the Fe2CoPt (010) surface [Immm, no. 71] (6.4 Å thick) was studied in DFT-r2SCAN, where its work function equals 4.89 eV.
Within DFT-PBEsol, B2 CoAl is found to have a volume of 11.2 Å³ per atom.